First-principles data

| Compound | Symmetry | System | Functional | Mean outward relaxation of the nearest neighbours around the defect [Å] | Maximum change in position of a host atom [Å] |
|---|---|---|---|---|---|
| ZnCaSi | P63/mmc | neutral Va_Si defect, 54-atom cell | r²SCAN | 0.064 | 0.070 |
| Ti2IrRh9 | P4/mmm | neutral Rh vacancy (site 4 of 4), 48-atom cell | r²SCAN | -0.029 | 0.063 |
| Mg3Cd3S2Se4 | Cm | neutral S-on-Se antisite (site 2 of 4), 36-atom cell | r²SCAN | -0.087 | 0.113 |
| Pb7Se4Te3 | Immm | neutral Va_Se defect (site 1 of 2), 28-atom cell | r²SCAN | -0.057 | 0.116 |
| GaInNAs | Cm | neutral Ga_In defect (next to 1 As and 3 N), 32-atom cell | r²SCAN | -0.153 | 0.189 |
| SnSi4C3Ge2 | P3m1 | neutral C-on-Ge antisite (site 1 of 2), 30-atom cell | r²SCAN | -0.316 | 0.342 |
| Ga8Mg3Sr3 | C2/m | neutral Va_Sr defect (site 1 of 2), 28-atom cell | r²SCAN | -0.024 | 0.081 |
| Sn2CuAg5 | Fmm2 | neutral Va_Cu defect, 32-atom cell | r²SCAN | 0.000 | 0.131 |
| InGa3AlP5 | P1 | neutral In vacancy, 40-atom cell | r²SCAN | -0.358 | 0.677 |
| Al3AgTi2 | R-3m | neutral Va_Al defect, 24-atom cell | PBEsol | -0.191 | 0.248 |
| Ni6Sb | P4/mmm | neutral Sb-on-Ni antisite (site 1 of 3), 28-atom cell | r²SCAN | 0.077 | 0.079 |
| Zn4Al3 | P63/m | neutral Zn vacancy (next to 3 Al and 9 Zn), 28-atom cell | r²SCAN | -0.054 | 0.084 |